Compound & System & Theory & Remark & Result \\
\hline
interstitial N in a stack of amorphous Al$_2$O$_3$ sandwiched between Mo(110) electrodes, with an excess of 6.2 O per nm² & interface 1, 1.3 Å from the electrode's surface plane, 8.9×10¹³ /cm² & r2SCAN & one site in one model; the defect moves or rebonds away from this site; not checked against measurements & E$_{form}$ (E$_F$ = electrode Fermi level, μ referenced to molecular N$_2$) -2.36 eV \\
interstitial F in a stack of amorphous SiO$_2$ sandwiched between Ru(0001) electrodes, with an excess of 1.1 O per nm² & z = 8.2 Å from the electrode's outer plane, interface 1, within a-SiO$_2$, 10.5×10¹³ cm⁻² & r2SCAN & one site in one model; includes another atom's leaving its site; a lone defect's would differ; only one void was searched; not checked against measurements & E$_{form}$ (E$_F$ = electrode Fermi level, μ referenced to molecular F$_2$) -2.85 eV \\
La-for-Al substitution in the amorphous Al$_2$O$_3$ layer of an Ru(0001)-electrode stack & interface 2, a-Al$_2$O$_3$ side, 8.9 Å from the electrode's surface plane, site bonded to 4 O, 10.5×10¹³ /cm² & r2SCAN & one site in one model; the defect moves or rebonds away from this site; includes a wider rearrangement of the stack; not checked against measurements & formation energy at the electrode's Fermi level (against double hcp La and fcc Al) -0.73 eV \\
interstitial F in a stack of monoclinic HfO2(001) between TaC(001) electrodes & 2.3 Å from the electrode's outer plane at interface 1, 7.5×10¹³ per cm² & LAK & one site in one model; not checked against measurements & E$_{form}$ (E$_F$ = electrode Fermi level, μ referenced to molecular F$_2$) -4.80 eV \\
N on O's site in a stack of orthorhombic Hf0.5Zr0.5O2 between TiN(111) electrodes & 1.1 Å from the electrode's outer plane at interface 1, at a site bonded to 3 Ti + 1 Zr, 6.3×10¹³ per cm² & PBEsol & one site in one model; not checked against measurements & E$_f$(E$_F$,electrode) relative to molecular N$_2$ and molecular O$_2$ 2.33 eV \\
O vacancy in amorphous SiO$_2$ stack with TaN(001) electrodes and 4.0 extra O per nm² & at interface 1, 2.2 Å away from the last atomic plane of the electrode, bonded to 1×Si and 1×Ta, 8.0×10¹³ cm⁻² & HSE06 & one site in one model; not checked against measurements & E$_{form}$ (E$_F$ = electrode Fermi level, μ referenced to molecular O$_2$) 6.04 eV; energy to move O from this site to the nearer interface (negative if favorable) 2.67 eV \\
interstitial N in a stack of amorphous Al$_2$O$_3$ sandwiched between W(110) electrodes, with an excess of 6.2 O per nm² & interface 1, 1.3 Å from the electrode's surface plane, 8.8×10¹³ /cm² & LAK & one site in one model; the defect moves or rebonds away from this site; includes a wider rearrangement of the stack; not checked against measurements & E$_{form}$ (E$_F$ = electrode Fermi level, μ referenced to molecular N$_2$) -1.66 eV \\
O_i in a supercell of m-HfO$_2$(001) between TaN(001) electrode slabs & 7.5×10¹³ defects/cm² in monoclinic HfO$_2$, 7.5 Å from the electrode's outermost atomic layer at interface 1 & HSE06 & one site in one model; the defect moves or rebonds away from this site; only one void was searched; not checked against measurements & E$_{form}$ (E$_F$ = electrode Fermi level, μ referenced to molecular O$_2$) -6.17 eV \\
N on O's site in a stack of monoclinic ZrO2(010) between TiN(001) electrodes with 5.5 more O per nm² & 10.0 Å from the electrode's outer plane at interface 1, in the monoclinic ZrO2, at a site bonded to 3 Zr, 9.2×10¹³ per cm² & LAK & one site in one model; not checked against measurements & E$_f$(E$_F$,electrode) relative to molecular N$_2$ and molecular O$_2$ 4.18 eV \\
an O vacancy in a stack of amorphous HfO2 between W(110) electrodes with 6.2 more O per nm² & 1.4 Å from the electrode's outer plane at interface 2, at a site bonded to 1 Hf + 3 W, 8.8×10¹³ per cm² & PBEsol & one site in one model; not checked against measurements & E$_{form}$ (E$_F$ = electrode Fermi level, μ referenced to molecular O$_2$) 4.68 eV; ΔE(O at this site → O interstitial inside the metal electrode), negative if downhill 4.54 eV; energy to move O from this site to the nearer interface (negative if favorable) 0.51 eV \\
O vacancy in an W(110)/amorphous SiO$_2$/W(110) stack with 1.8 more O per nm² & interface 2, a-SiO$_2$ side, 3.8 Å from the electrode's surface plane, site bonded to 2 Si, 8.8×10¹³ /cm² & LAK & one site in one model; includes a wider rearrangement of the stack; not checked against measurements & E$_{form}$ (E$_F$ = electrode Fermi level, μ referenced to molecular O$_2$) 5.54 eV; ΔE(O at this site → O interstitial inside the metal electrode), negative if downhill 6.24 eV; energy to move O from this site to the nearer interface (negative if favorable) 1.48 eV \\
La occupying one Mo lattice site in an a-SiO$_2$ stack with Mo(110) top and bottom electrodes and excess O at an areal density of 1.8 nm⁻² & at interface 1, 1.6 Å away from the last atomic plane of the electrode, bonded to 6×Mo and 2×O, 8.9×10¹³ cm⁻² & HSE06 & one site in one model; the defect moves or rebonds away from this site; includes a wider rearrangement of the stack; a hybrid's energy for a metal is a doubtful reference; not checked against measurements & formation energy at the electrode's Fermi level (against double hcp La and bcc Mo) -1.96 eV \\